Calculated properties

[HSE06 on r2SCAN geometries] indium zinc oxide (amorphous, 1 In per 1 Zn), In atom (neighbours O at 2.10, 2.16, 2.17, 2.20 and 2.21 Å; nearest metal Zn at 3.05 Å; 2.19 Å from the defect) at an O vacancy (charge +1; the missing O was bonded to 3 In; nearest metals In at 2.2 Å, In at 2.2 Å, In at 2.4 Å, Zn at 3.2 Å and Zn at 3.4 Å) (remark: not checked against measurements; a learned potential made the glass; it may ionize in a larger cell; this method's Ga and In couplings were 30 to 70% too small in two measured radicals; the isotropic part lacks core polarization; this form is never the stable one in HSE06): isotropic ¹¹⁵In HFCC = 1048 MHz, ¹¹⁵In hyperfine interaction along the principal axis of weakest coupling = 1013 MHz, A_mid(¹¹⁵In) (hyperfine principal value of intermediate magnitude) = 1015 MHz, ¹¹⁵In hyperfine coupling tensor principal component (largest in magnitude) = 1116 MHz
[r2SCAN on HSE06 geometries] diamond (C), Cl on a lattice site, charge 0, spin 3/2, about C2v symmetry, nucleus: C with 4 C at 1.52 to 1.55 Å, 2.3 Å from the atom with the most spin, mean of 2 alike (remark: the ground state is unsure): spin density integrated over the atom's Voronoi cell = 0.022 electrons
[harmonic transition-state theory on r2SCAN+rVV10//rev-vdW-DF2] CCN* dissociation into CN* and C* on the Ni/Si-terminated NiSi(111) surface (remark: the same calculation in rev-vdW-DF2 missed its lab check on barriers): log10 k_fwd (s⁻¹) at 200 °C = -10.4, log10 k_fwd (s⁻¹) at 300 °C = -6.1, log10 k_fwd (s⁻¹) at 400 °C = -3.1
[ωB97M-V//ωB97X-D3(BJ)] gaseous Nb(NtBu)H, name: (tert-butylimido)hydridoniobium (remark: not checked against measurements; spin-contaminated): EA_v = 0.65 eV
[ωB97M-V//r2SCAN+rVV10] (2,4-dimethylpentadienyl)(ethylcyclopentadienyl)ruthenium adsorbed on amorphous Si3N4 with 4.3 NH2 and 4.3 NH per nm², coverage 0.86 per nm², intact (remark: not checked against measurements; one small patch, and a learned potential made the glass; the surface is metastable, as it has a lower form): binding energy to the surface (negative if bound) = -1.09 eV
[B3LYP-D4/C-PCM] third transition state (TS3) in the mechanism by which HCl breaks the Ga–As bond of GaCl2(H2O)-AsH2 (a cluster representing GaAs) in water, 3 further explicit waters, etchant at 1 mol/L, its parts already together, a path on which the metal first binds the new group; at this point: Ga-As breaks: Ga–As distance to the leaving group = 2.983 angstrom, abs(ν_imag) = 59 cm⁻¹
[r2SCAN+rVV10] wurtzite AlN with Ca on 8.33% of the cation sites and Ti on 8.33% of the cation sites, (0001) film at -1% biaxial strain, one quasi-random Al40Ca4Ti4N48 cell (remark: this method missed its lab check): squared thickness-mode coupling factor k_t² = 6.2 %
[HSE] Si vacancy near the SiO2/4H-SiC interface, with SiO2 on both polar faces, 0.7 Å into the 4H-SiC from interface 1, the Si face, (0001), of 4H-SiC against SiO2, at a site bonded to 3 C + 1 O (remark: one site in one model; the defect moves or rebonds away from this site; includes a wider rearrangement of the stack; this method missed its lab check): disproportionation energy U_eff for 2 D^q → D^(q+1) + D^(q−1), q = +1 = 1.05 eV